Calculated properties

[DFT (r2SCAN)] Zn2HfO4 [C2/m], N substituting for O (3-fold site), 1 in 20: M_tot per cell = 1 μB, highest spin moment of any atom = 0.633 μB
[vdW-DF-C09] Ca4IrO6 [R-3c], Ir-site Al, 1/4 substitution: M_tot per cell = 4 μB, highest spin moment of any atom = 0.746 μB
[DFT (LDA)] Cr4SnSe8 [R-3m], neutral Se vacancy (site 2 of 2), simulation box of 26 atoms: M_tot per cell = 22.16 μB, highest spin moment of any atom = 3.379 μB
[AM05] BaMnZnF6 [P312], neutral F vacancy, simulation box of 27 atoms: M_tot per cell = 14 μB, highest spin moment of any atom = 4.598 μB
[N12-SX] RbFeS2 [C2/m], Cl substituting for S (2-fold site), 1 in 20: M_tot per cell = 1 μB, highest spin moment of any atom = 3.183 μB
[DFT-PBEsol] Ni2GeO4 [I41/amd], Ge-site Si, 1/4 substitution: M_tot per cell = 16 μB, highest spin moment of any atom = 1.543 μB
[hybrid DFT (HSE06)] KGdTe2 [R-3m], neutral K vacancy, 28-atom cell (remark: doubtful): M_tot per cell = 48 μB
[BLYP] RbMo3S3 [P63/m], Mo-site Mn, with 16.7% manganese (remark: doubtful: the moment doesn't fit the electron count, so bands are partly filled on this k-mesh): M_tot per cell = 1.328 μB, highest spin moment of any atom = 1.720 μB
[DFT (r2SCAN)] orthorhombic MgSiN2 [Pna21], Mg-site Mn, 1/8 substitution: M_tot per cell = 5 μB, highest spin moment of any atom = 4.137 μB
[rVV10] ZrSSe [Pmn21], neutral S vacancy (site 2 of 2), simulation box of 24 atoms (remark: doubtful: the moment doesn't fit the electron count, so bands are partly filled on this k-mesh): M_tot per cell = 1.763 μB, highest spin moment of any atom = 0.227 μB
[DFT (r2SCAN)] Co3CuAl3 [R3m], Al-site Hg (next to 6 Al and 6 Co), with 8.33% mercury (remark: doubtful: the result may have an error that comes from the set-up or the analysis): M_tot per cell = 17.25 μB
[DFT (r2SCAN)] cubic perovskite BaZrO3, Zr-site Ir, 1/8 substitution: M_tot per cell = 1 μB, highest spin moment of any atom = 0.531 μB
[PBEsol+SOC] ZnAl2O4 spinel, Al-site Ni, 1/16 substitution: M_tot per cell = 1 μB, highest spin moment of any atom = 0.722 μB, largest single-atom μ_orb (magnitude) = 0.029 μB
[DFT (r2SCAN)] ScGaMgO4 [R3m], Mg-site Li, 1/4 substitution: M_tot per cell = 0.999 μB, highest spin moment of any atom = 0.221 μB
[mTASK] HfGeO4 [I41/a], Ir substituting for Ge, 25% Ir: M_tot per cell = 1 μB, highest spin moment of any atom = 0.724 μB
[DFT (LDA)] Rb2ZrClBr5 [I4mm], Cl-site Se, 1/4 substitution: M_tot per cell = 1 μB, highest spin moment of any atom = 0.762 μB
[rVV10] MoBr3 [Pmmn], neutral Mo vacancy, simulation box of 32 atoms: M_tot per cell = 0.000 μB, highest spin moment of any atom = 1.835 μB
[BEEF-vdW] Sc3InAl2N6 [C2/m], neutral Sc vacancy (site 2 of 2), simulation box of 36 atoms (remark: doubtful: the moment doesn't fit the electron count, so bands are partly filled on this k-mesh): M_tot per cell = 2.44 μB, highest spin moment of any atom = 0.295 μB
[hybrid DFT (HSE06)] Hf3CrAl2C2 [P3m1], neutral O interstitial, 32-atom cell: M_tot per cell = 9.075 μB, highest spin moment of any atom = 2.520 μB
[r²SCAN+rVV10] GaBPSb [P3m1], neutral Sb vacancy, simulation box of 36 atoms: M_tot per cell = 1 μB, highest spin moment of any atom = 0.148 μB
[DFT (r2SCAN)] Ti4Co7Si6 [Im-3m], neutral Co-on-Ti antisite, 34-atom cell: M_tot per cell = 2.987 μB, highest spin moment of any atom = 1.919 μB
[r²SCAN+rVV10] 8H-ZnS [P63mc], I substituting for S (site 1 of 4), 1 in 32 (remark: doubtful: the moment doesn't fit the electron count, so bands are partly filled on this k-mesh): M_tot per cell = 0.778 μB, highest spin moment of any atom = 0.050 μB
[optPBE-vdW] USbTe [P4/nmm], neutral U vacancy, simulation box of 24 atoms (remark: doubtful): M_tot per cell = 15.35 μB
[DFT-PBEsol] 2H beta-CuCNS, Cu-site Ni, 1/8 substitution (remark: doubtful: the moment doesn't fit the electron count, so bands are partly filled on this k-mesh): M_tot per cell = 0.501 μB, highest spin moment of any atom = 0.300 μB
[DFT-PBEsol] Al2GeS [I-42d], Ge-site As, 1/8 substitution (remark: doubtful): M_tot per cell = 0.347 μB, highest spin moment of any atom = 0.004 μB
[DFT-PBEsol] Ba2ZnWO6 [Fm-3m], W-site vanadium, 1/4 substitution (remark: doubtful): M_tot per cell = 0.999 μB
[DFT (r2SCAN)] M-GdTaO4, Ta-site Au, 1/4 substitution: M_tot per cell = 28 μB, highest spin moment of any atom = 6.919 μB
[DFT (r2SCAN)] Ni3Cu [C2/m], neutral Ni vacancy (next to 4 Cu and 8 Ni), simulation box of 36 atoms (remark: doubtful): M_tot per cell = 16.91 μB
[LDA+U] Ba3NiO4 [R-3c], Ba-site K, 1/12 substitution: M_tot per cell = 8.998 μB, highest spin moment of any atom = 1.575 μB
[DFT (r2SCAN)] NaAgGa2S4 [I-4], neutral Ag-on-Ga antisite defect (site 1 of 2), simulation box of 32 atoms: M_tot per cell = 1.998 μB, highest spin moment of any atom = 0.267 μB
[DFT (r2SCAN)] CoPt3Ni2 [C2/m], neutral Co-on-Ni antisite defect (site 2 of 3), simulation box of 36 atoms: M_tot per cell = 31.84 μB, highest spin moment of any atom = 2.224 μB
[DFT (r2SCAN)] RaPdO3 [P63mc], neutral Pd vacancy, simulation box of 30 atoms: M_tot per cell = 4 μB, highest spin moment of any atom = 0.456 μB